Task: estimate the r2SCAN meta-GGA result for WC-type HfS in P-6m2.
Answer: mean atomic volume 17.1 Å³ per atom

Q: What does r2SCAN meta-GGA give for RbAgO2 in Cmcm?
A: The orientationally averaged electronic relative permittivity εr,∞ is 3.788 and the zero-frequency electronic refractive index (directional average) is 1.946.

Task: estimate the DFT-LDA result for B₃AlP₃As in Amm2 (1.5 GPa).
Answer: mean atomic volume 13.7 Å³ per atom

Task: estimate the rVV10 result for Hf3Te2 in I4/mmm (remark: without LO-TO splitting).
Answer: maximum zone-center phonon frequency (no LO-TO splitting) 163 cm-1

Q: What does SevenNet-l3i5 (machine-learned potential) give for Ta2AgAl in I4/mmm?
A: The Voigt–Reuss–Hill shear modulus is 39.90 GPa, the VRH-averaged elastic modulus E is 111.3 GPa, the second-order elastic constant C11 is 202.5 GPa, the second-order elastic constant C12 is 179.2 GPa, the second-order elastic constant C13 is 148.5 GPa and the second-order elastic constant C33 is 235.0 GPa.

Q: What does DFT (PBEsol) give for Ga₅P₄Sb in Cm?
A: The mean atomic volume is 21.6 Å³ per atom.

Q: What does LAK give for AuB in P-3m1?
A: The electronic DOS in a window of about ±0.2 eV centered on the Fermi energy is 0.335 states/eV per atom and the Fermi-surface average of vF is 8.710 10⁵ m/s.

Task: estimate the SOGGA result for BiSb₃S₄O₄ in Amm2.
Answer: formation energy per atom -0.81 eV atom⁻¹

Task: estimate the HSE06 hybrid DFT result for ZnMgLi₂H₆ in R3.
Answer: hole effective mass mh* harmonically averaged over directions 1.516 m_e, Voigt–Reuss–Hill shear modulus 30.83 GPa, VRH-averaged elastic modulus E 75.31 GPa, highest Γ-point phonon frequency of the simulation cell 1471 cm-1, VRH Poisson's ratio 0.221 and vL (polycrystal) 6.479 km/s

Task: estimate the rSCAN result for ZrGaN₂ in C2/m.
Answer: electronic DOS in a window of about ±0.4 eV centered on the Fermi energy 0.238 states/eV per atom

Task: estimate the HSE06 hybrid DFT result for ZnAgAu₂ in P4/mmm (8 GPa).
Answer: calculated band gap 0.00 eV

Q: What does rigid-ion Morse (force field) give for TiZr₃Mg₂O₁₀ in Cm?
A: The K0 is 161 GPa.

Task: estimate the DFT (PBEsol) result for VZrTa₁₀ in C2/m.
Answer: min. optical phonon freq. at Γ (imag. as negative) 71.86 cm-1

Q: What does r2SCAN meta-GGA give for Zr₂NS in P6₃/mmc?
A: The ρ is 6.326 g cm⁻³, the mean NN distance is 2.384 Å, the lattice constant a is 3.407 Å, the c-axis lattice parameter is 11.93 Å and the ⟨dNN⟩ (N site, 6-fold coordination) is 2.284 Å.

Q: What does SOGGA give for CdCuAgGeS₄ in I-4?
A: The hole effective mass mh* harmonically averaged over directions is 0.227 m_e.

Q: What does DFT (PBEsol) give for AuFe₄Sc in F-43m?
A: The magnetic moment is 1.40 μB per atom.